[r²SCAN+D4] ZnC4H4O4 (space group C2), N substituting for C (3-fold site), 1 in 16: total spin moment ms of the cell = 1 Bohr magnetons, max. atomic spin moment ms = 0.344 Bohr magnetons
[WC] Ba2SeTe (space group R-3m), Bi substituting for Te, 1 in 7: total spin moment ms of the cell = 1 Bohr magnetons, max. atomic spin moment ms = 0.214 Bohr magnetons